Computed values

We ran r2SCAN meta-GGA on Cr₂MnAl (No. 216) and found that its magnetisation μ0M is 0.80 T and its spin polarization of the density of states at the Fermi level is 50 %.

We ran r2SCAN meta-GGA on TlPuSbO6 (Cm) and found that its magnetisation μ0M is 0.15 T.

When CaCu5-type GdCo₅ is calculated with r2SCAN meta-GGA, the magnetisation μ0M is 0.12 T and the spin polarization of the density of states at the Fermi level is -73 %. Measurements on it find a saturation magnetisation of 0.36 T (CaCu5 type, 298 K).

We ran r2SCAN meta-GGA on CrMnFeGe (I-4m2) and found that its magnetisation μ0M is 0.60 T and its spin polarization of the density of states at the Fermi level is -69 %.

We ran r2SCAN meta-GGA on Li2UNpN4 (I-4m2) and found that its magnetisation μ0M is 0.33 T.

When Rb₂LiNpCl₆ (No. 12) is calculated with r2SCAN+rVV10, the magnetisation μ0M is 0.17 T.

When CaCuRhO4 (C2/c) is calculated with r2SCAN+U, the magnetisation μ0M is 0.29 T and the spin polarization of the density of states at the Fermi level is -99 %.

We ran r2SCAN+rVV10 on Tl2PuS2Cl2 (Cmcm) and found that its magnetisation μ0M is 0.23 T.

We ran r2SCAN meta-GGA on TiV₆Sn₆ (No. 191) and found that its magnetisation μ0M is 0.024 T and its spin polarization of the density of states at the Fermi level is 30 %.

We ran r2SCAN+rVV10 on Ba₄AsP (No. 123) and found that its magnetisation μ0M is 0.002 T and its spin polarization of the density of states at the Fermi level is -13 %.

We ran r2SCAN meta-GGA on NaCu₂(SeO₄)₂(OH)₂ (No. 12) and found that its magnetisation μ0M is 0.060 T.

When Ti₂O₂F₃ (No. 9) is calculated with r2SCAN+U, the magnetisation μ0M is 0.14 T.

We ran r2SCAN meta-GGA on BiU₂O₂ (No. 139) and found that its magnetisation μ0M is 0.57 T and its spin polarization of the density of states at the Fermi level is 100 %.

We ran r2SCAN meta-GGA on Rb₂KHg₃F₁₂ (No. 2) and found that its magnetisation μ0M is 0.034 T.

When HgCrF6 (P-1) is calculated with r2SCAN+U, the magnetisation μ0M is 0.21 T.

We ran r2SCAN meta-GGA on LaCeCu₂O₂S₂ (No. 99) and found that its magnetisation μ0M is 0.087 T.

When Ti₃Te₄ (No. 12) is calculated with r2SCAN meta-GGA, the magnetisation μ0M is 0.26 T and the spin polarization of the density of states at the Fermi level is 93 %.

When VWO₄ (No. 63) is calculated with r2SCAN+U, the magnetisation μ0M is 0.53 T.

We ran r2SCAN+rVV10 on Cs₃U₂S₇ (No. 12) and found that its magnetisation μ0M is 0.033 T.

We ran r2SCAN+rVV10 on Ba7LaRh3 (R3m) and found that its magnetisation μ0M is 0.004 T and its spin polarization of the density of states at the Fermi level is 12 %.

We ran r2SCAN meta-GGA on Cr₂FeNi (No. 35) and found that its magnetisation μ0M is 0.78 T and its spin polarization of the density of states at the Fermi level is -29 %.

When Cs₂CoPu₃O₁₂ (No. 2) is calculated with r2SCAN+U, the magnetisation μ0M is 0.33 T.

When spinel FeCr₂S₄ (No. 227) is calculated with r2SCAN meta-GGA, the magnetisation μ0M is 0.19 T. Experimentally, it has a saturation moment per atom of 0.214 μB (spinel).

We ran r2SCAN meta-GGA on AgMgPdF6 (C2/c) and found that its magnetisation μ0M is 0.093 T.

When RbK₂CrF₈ (No. 10) is calculated with r2SCAN+U, the magnetisation μ0M is 0.12 T.

When CsNpCl6 (P-1) is calculated with r2SCAN+rVV10, the magnetisation μ0M is 0.096 T.

We ran r2SCAN meta-GGA on Ra₂AmTaO₆ (No. 148) and found that its magnetisation μ0M is 0.43 T.

When CrV₂O₆ (No. 2) is calculated with r2SCAN+U, the magnetisation μ0M is 0.41 T.

We ran r2SCAN+U on Bi4CoFe3O12 (P1) and found that its magnetisation μ0M is 0.047 T.

When Fe(CF₃SO₃)₂·6H₂O (No. 2) is calculated with r2SCAN+U+rVV10, the magnetisation μ0M is 0.13 T.